Calculated properties

Cr4Te5Se3 (space group R3) / SevenNet-0 (machine-learned potential) / transverse speed of sound in a polycrystal: 2.198 km/s / elastic Debye temperature: 257.3 K
Cs4Ca2MgZnAs4 (space group I-42m) / PBEsol / transverse speed of sound in a polycrystal: 1.760 km/s / elastic Debye temperature: 183.5 K
BaYAgSTe2 (space group Cmcm) / PBEsol / transverse speed of sound in a polycrystal: 2.148 km/s / elastic Debye temperature: 233.9 K
ordered CuHgInTe1.5S1.5 (space group P1, No. 1) / MACE-MPA-0 (machine-learned potential) / transverse speed of sound in a polycrystal: 1.567 km/s / elastic Debye temperature: 171.8 K
ordered In0.2Al0.8As0.8P0.2 (space group R3m, No. 160) / PBEsol / transverse speed of sound in a polycrystal: 3.074 km/s / elastic Debye temperature: 356.8 K
Ag2CuC3N3SeS2 (space group Cm, No. 8) / SevenNet-0 (machine-learned potential) / transverse speed of sound in a polycrystal: 1.101 km/s / elastic Debye temperature: 132.5 K
Sn2LiI5 (space group C2, No. 5) / LDA / transverse speed of sound in a polycrystal: 1.381 km/s / elastic Debye temperature: 140.3 K
CdCuAgGeSe2S2 (space group C2, No. 5) / PBEsol / transverse speed of sound in a polycrystal: 1.964 km/s / elastic Debye temperature: 233.8 K
zinc diphosphide (ZnP2) (space group Pna21, No. 33) / LDA / transverse speed of sound in a polycrystal: 3.583 km/s / elastic Debye temperature: 444.9 K [lab value: ZnP2 (α, P41212): Debye temperature = 465 K]
ordered In3Se1.5S0.5 (space group Pm, No. 6) / PET-OMAD-S (machine-learned potential) / transverse speed of sound in a polycrystal: 1.609 km/s / elastic Debye temperature: 183.1 K
AlGaCdSeS2Te (space group P1, No. 1) / PBEsol / transverse speed of sound in a polycrystal: 2.123 km/s / elastic Debye temperature: 239.9 K
Ga4BP5 (space group I-4) / PBEsol / transverse speed of sound in a polycrystal: 3.966 km/s / elastic Debye temperature: 498.7 K
NaAg2BiBr3Cl3 (space group P1) / PET-OMat-S (machine-learned potential) / transverse speed of sound in a polycrystal: 1.116 km/s / elastic Debye temperature: 120.7 K
Al2CuTi (space group I-4m2, No. 119) / HSEsol / transverse speed of sound in a polycrystal: 3.556 km/s / elastic Debye temperature: 484.0 K
MoTa5 (space group Cmmm, No. 65) / PBEsol / transverse speed of sound in a polycrystal: 1.999 km/s / elastic Debye temperature: 259.7 K
ordered SrGaAlTe2.5S1.5 (space group P1, No. 1) / PET-MAD-S 1.6 (machine-learned potential) / transverse speed of sound in a polycrystal: 1.931 km/s / elastic Debye temperature: 205.5 K
ordered Ta0.5Nb0.5As0.25P0.75 (space group Cm, No. 8) / PBEsol / transverse speed of sound in a polycrystal: 3.518 km/s / elastic Debye temperature: 463.2 K
ZrIn2F6 (space group C2/m, No. 12) / PBEsol / transverse speed of sound in a polycrystal: 1.322 km/s / elastic Debye temperature: 164.2 K
ordered Ba1.5Sr0.5Ag2S3 (space group Cm, No. 8) / PBEsol / transverse speed of sound in a polycrystal: 2.076 km/s / elastic Debye temperature: 239.7 K
Nb6Pt3Cu2Ni (space group C2/m) / PET-OMat-S (machine-learned potential) / transverse speed of sound in a polycrystal: 2.579 km/s / elastic Debye temperature: 343.0 K
ordered NaCd0.5Zn1.5Al0.5Ga0.5Se4 (space group P1, No. 1) / r2SCAN / transverse speed of sound in a polycrystal: 1.939 km/s / elastic Debye temperature: 220.4 K
ordered Ga0.75Al0.25P0.5Sb0.5 (space group Cmm2, No. 35) / PBEsol / transverse speed of sound in a polycrystal: 2.857 km/s / elastic Debye temperature: 326.9 K
Cu2SrSiS3Se (space group P1, No. 1) / r2SCAN / transverse speed of sound in a polycrystal: 2.232 km/s / elastic Debye temperature: 267.8 K
Sr2Sb5As (space group Cm) / PBEsol / transverse speed of sound in a polycrystal: 1.675 km/s / elastic Debye temperature: 177.2 K